DFT results

## Y6GeSe4 [Cmcm]
r2SCAN+rVV10 results
electric field gradient Vzz at Ge: -7.54 ×10²¹ V/m²
electric field gradient asymmetry η at the germanium nucleus: 0.92
Ge quadrupolar coupling magnitude: 35.8 MHz
highest nuclear quadrupole resonance frequency of germanium: 5.53 MHz

## AcBiO8Pa2 [Pmmm, #47]
r²SCAN results
electric field gradient Vzz at Bi: 3.36 ×10²¹ V/m²
electric field gradient asymmetry η at the bismuth nucleus: 0.26
Bi quadrupolar coupling magnitude: 34.3 MHz
highest nuclear quadrupole resonance frequency of bismuth: 5.69 MHz
electric field gradient Vzz at Ac: -28.5 ×10²¹ V/m²
electric field gradient asymmetry η at the actinium nucleus: 0.04

## HfCoBC [P4/nmm]
r²SCAN results
electric field gradient Vzz at Hf: -4.42 ×10²¹ V/m²
electric field gradient asymmetry η at the hafnium nucleus: 0.00
Hf quadrupolar coupling magnitude: 360 MHz
highest nuclear quadrupole resonance frequency of hafnium: 77.2 MHz
electric field gradient Vzz at Co: 4.11 ×10²¹ V/m²
electric field gradient asymmetry η at the cobalt nucleus: 0.00

## CoLi2O7P2 [C2/c, #15]
r2SCAN+U results
electric field gradient Vzz at Li: -0.066 ×10²¹ V/m²
electric field gradient asymmetry η at the lithium nucleus: 0.94
Li quadrupolar coupling magnitude: 0.063 MHz
highest nuclear quadrupole resonance frequency of lithium: 0.036 MHz
electric field gradient Vzz at Co: 16.6 ×10²¹ V/m²
electric field gradient asymmetry η at the cobalt nucleus: 0.06